Task: estimate the r2SCAN+SOC result for Y$_{6}$Pd$_{2}$LiHg$_{3}$ (I4mm, no. 107).
Answer: enthalpy of formation -0.66 eV atom⁻¹

Task: estimate the DFT-HSE06 result for Zr$_{6}$Sn$_{2}$O (P$\bar{3}$m1, no. 164) (remark: doubtful: it includes the strain energy of another functional's geometry).
Answer: enthalpy of formation -0.96 eV atom⁻¹